Simulation summary

We ran PBEsol ΔSCF on r2SCAN+rVV10 geometries on a surface Hf atom (bonded to 6 O, and to Cl of the adsorbate; 1.8 Å below the adsorbate-free surface's top heavy atom; one of 3 alike) beside the adsorbed product of the step O-H* + MoCl5 → O-MoCl4* + HCl on hydroxylated monoclinic HfO2(-111) surface (2.3 terminal OH/nm², 2.3 bridging OH/nm²) (0.76 nm⁻² coverage) (remark: its lab check passed, but had no case like this; the product may have lower forms; less sure for a transition metal in a compound) and found that its ΔE_B(Hf 4f7/2) relative to the substrate line is 0.21 eV.